1. Fe3Ni2 (P4/mmm), (105) surface: RPBE OH adsorption energy (RPBE) -0.68 eV, Ead of Cl using RPBE -1.41 eV, ΔE_Cl* − ΔE_OH* from RPBE -0.724 eV
2. Ca2MgBi2 (Cmc21, #36): hybrid DFT (HSE06) theoretical minimum vertical gap between the valence and conduction bands 1.01 eV
3. BaGd2MgO5 (Immm, #71): DFT (r2SCAN) largest site-resolved magnetic moment 6.85 μB, volume magnetization μ0M 0.00 T, energy of the lowest non-ferromagnetic order relative to the ferromagnetic state -4 meV per magnetic atom
4. Cu6TaNbTe8 (P-4m2, #115): r2SCAN+rVV10 G-modulus 25 GPa, E 62 GPa
5. DyIr6B4 (Pmmm, #47): DFT (r2SCAN) enthalpy of formation -0.40 eV atom⁻¹
6. Y3BiO6 (R-3, #148), Pd_Bi: the study of a defect (r2SCAN, against HSE06's band edges) E_f(defect) at EF = (EV + EC)/2 for the most favorable chemical potentials -0.38 eV
7. KPrMo2O8 (C2/c, #15): HSEsol enthalpy of formation -2.46 eV atom⁻¹
8. Ca4Fe9O17 (C2, #5): DFT (r2SCAN) bulk modulus 153 GPa
9. Y2Al3Si (R-3m, #166), (01-15) face: DFT (r2SCAN) work function φ 3.52 eV
10. CuPtAsS2 (Cmc21, #36): r2SCANh magnetization M 0.00 μB/atom
11. KScO2 (R-3m, #166), (10-11) face: DFT (r2SCAN) surface energy γ 0.86 J/m2
12. Ho3TaO7 (C2221, #20): hybrid DFT (HSE06) crystal density 9.07 g/cm3, energy relative to competing phases -6 meV per atom
13. tetragonal WSi2 (I4/mmm): DFT (r2SCAN) crystal density 9.90 g/cm3, cohesive energy of the solid 6.08 eV atom⁻¹, Fermi-level density of states 0.064 per eV per atom; vs experiment: density 9870 kg/m³ (C11b)
14. La3BiO6 (R-3), interstitial S: r2SCAN, against HSE06's band edges acceptor ionization energy 1.57 eV, distance of the deepest charge transition level from the closer band edge 1.57 eV
15. Sc5Te3 (P63/mcm, #193), (10-10) face: DFT (r2SCAN) surface energy γ 0.62 J/m2
16. HgCd2Te2S (Cmc21): the study of doping limits (r2SCAN+rVV10, against HSE06's band edges) CBM energy minus n-type Fermi-level pinning energy -0.28 eV, p-type Fermi-level pinning energy above the valence-band maximum -0.14 eV
17. Ti5B6 (Cmmm): DFT (r2SCAN) volume per atom 10.0 Å^3/atom
18. Ta2Ni7 (C2/m, #12): DFT (r2SCAN) G-modulus 97 GPa, E 257 GPa
19. Zn2GeTe4 (I-4, #82), (103) face: r2SCAN+rVV10 surface energy γ 0.52 J/m2
20. MgMn3O4 (Pm-3m, #221): r2SCAN+U G-modulus 79 GPa, E 205 GPa
21. Ce2Ni4Ga3 (Cmce, #64): DFT (r2SCAN) G-modulus 38 GPa, E 104 GPa
22. Na2PbNiO4 (P2/m, #10): DFT (r2SCAN) enthalpy of formation -1.39 eV atom⁻¹
23. ZrTi2Bi (Cmcm, #63): DFT (r2SCAN) largest site-resolved magnetic moment 1.10 μB, volume magnetization μ0M 0.00 T, unsigned degree of spin polarisation at EF 0.00 %, energy of the lowest non-ferromagnetic order relative to the ferromagnetic state -62 meV per magnetic atom
24. Ta4MoFe (Cmmm, #65): DFT (r2SCAN) bulk modulus 216 GPa